DFT results

Crystal & Symmetry & Theory & Remark & Result \\
\hline
Dy2Pt4Ga3 & R-3m & r²SCAN & 4f moments left out & net spin moment 0.0 μB per atom \\
orthorhombic BaMgH$_2$F$_2$ & No. 36 & r²SCAN & - & electronic dielectric permittivity ε$_{el}$ (r2SCAN meta-GGA) 3.03 \\
(HF)3(NF3) & P1 & r2SCAN+D4 & - & computed E$_{gap}$ 7.5 eV \\
monoclinic TlSeH & No. 11 & G0W0 from r2SCAN (with r2SCAN's spin-orbit coupling added) & - & computed min. direct gap (G0W0, incl. SOC) 1.85 eV; computed offset of the smallest direct gap above the band gap in G0W0 with SOC 0.00 eV \\